Simulation summary

Compound; Space group; System; Theory; Remark; Emission FWHM at room temperature for hole capture in charge state 0 [eV]
InSeO₄H; P1̄, triclinic; F-for-O substitution (F_O), 2i site at (0.35, 0.88, 0.31); r2SCAN with HSE06 band edges; further charges may be stable; 0.81